DFT results

* freestanding (001) film of orthorhombic TiO$_{2}$ (brookite, space group Pbca) with a thickness of 6 cation layers, Miller indices referred to a 9.2 × 5.4 × 5.1 Å cell, 2 NH$_{3}$ adsorbed per 50 Å² surface cell on each side: r²SCAN+rVV10 (remark: not checked against measurements) Δd_1,2/d$_{bulk}$ (cation layers counted from the surface, average of both surfaces) -0.4 %, Δd_2,3/d$_{bulk}$ (cation layers counted from the surface, average of both surfaces) 0.3 %, Δd_3,4/d$_{bulk}$ (cation layers counted from the surface, average of both surfaces) -0.6 %
* free-standing (001) slab of polar orthorhombic (Pca21) Hf$_{0.5}$Zr$_{0.5}$O$_{2}$ with 8 cation layers, polar axis [001], Hf planes alternating with Zr planes, 1×2 cell, 1 × (O²⁻ adsorbed on the + face, O²⁻ removed from the − face) per 53 Å² cell: r²SCAN+rVV10 (remark: not checked against measurements) cation layer 1–2 spacing change vs. bulk (layer 1 at the positive polar face) 1.2 %, cation layer 2–3 spacing change vs. bulk (layer 1 at the positive polar face) -1.3 %, cation layer 3–4 spacing change vs. bulk (layer 1 at the positive polar face) -1.1 %, cation layer 4–5 spacing change vs. bulk (layer 1 at the positive polar face) -0.2 %, cation layer 5–6 spacing change vs. bulk (layer 1 at the positive polar face) -0.2 %, cation layer 6–7 spacing change vs. bulk (layer 1 at the positive polar face) 0.5 %
* a free-standing (001) film of 2 cation layers cut from monoclinic (P21/c) HfO2, with 2 H2O taken up on each face per 26 Å² cell: r²SCAN+rVV10 (remark: not checked against measurements) Δd_1,2/d$_{bulk}$ (cation layers counted from the surface, average of both surfaces) 1.9 %
* t-ZrO$_{2}$ (100) slab in vacuum (P42/nmc, 8 cation layers), Miller indices referred to a 3.6 × 3.6 × 5.2 Å cell, 3 HCl adsorbed per 37 Å² surface cell on each side: r²SCAN+rVV10 (remark: not checked against measurements) Δd_1,2/d$_{bulk}$ (cation layers counted from the surface, average of both surfaces) -11.1 %, Δd_2,3/d$_{bulk}$ (cation layers counted from the surface, average of both surfaces) 6.7 %, Δd_3,4/d$_{bulk}$ (cation layers counted from the surface, average of both surfaces) -2.3 %, Δd_4,5/d$_{bulk}$ (cation layers counted from the surface, average of both surfaces) 1.8 %
* freestanding (001)-oriented film of θ-phase Al$_{2}$O$_{3}$ (C2/m, 6 cation layers thick), planes indexed in a 11.8 × 2.9 × 5.6 Å lattice, (2×1) surface mesh, loading of 2 HCl/34 Å² on each face: r²SCAN+rVV10 (remark: not checked against measurements) Δd_1,2/d$_{bulk}$ (cation layers counted from the surface, average of both surfaces) -0.1 %, Δd_2,3/d$_{bulk}$ (cation layers counted from the surface, average of both surfaces) 0.1 %, Δd_3,4/d$_{bulk}$ (cation layers counted from the surface, average of both surfaces) 0.1 %